Computed values

Crystal; Space group; Case; Functional; Density of electronic states g(E) within roughly 0.4 eV on either side of the Fermi level [states/eV per atom]
TiAl3; I4/mmm; Mg substituting for Ti (site 1 of 2), 25% Mg; mBEEF; 0.423